{"compound": "Ta2O5", "space_group": "Cmmm", "system": "biaxially strained by +4.5% in the (001) plane, cell otherwise fixed", "method": "RPBE", "reciprocal of the direction-averaged inverse hole effective mass [mₑ]": 2.288}